Computed values

Formula, Case, Functional, Remark, "Ru 3d5/2 binding energy (referenced to the Fermi level, calibrated to one measured line) [eV]", Ru 3d5/2 binding energy shift relative to the substrate peak [eV]
"O-precovered Ru(0001) (0.25 ML, hcp sites, 2×2)", "surface Ru atom (bonded to H and 9 Ru, and to Si of the adsorbate; 1.1 Å below the adsorbate-free surface's top heavy atom) beside reacted SiH3(NiPr2) (split into C6H14NSi (on O and Ru) and 3 × H (on Ru)), coverage = 0.99/nm2", RPBE ΔSCF on r²SCAN+rVV10 geometries, "its lab check passed, but had no case like this; other products may be lower", 279.86, -0.13